Simulation summary

Q: What does PBE+D3(BJ) give for trigonal Hf2ZrVSe8 in P-3m1, #164 (+2% biaxial strain parallel to (0001))?
A: The computed E_gap is 0.00 eV.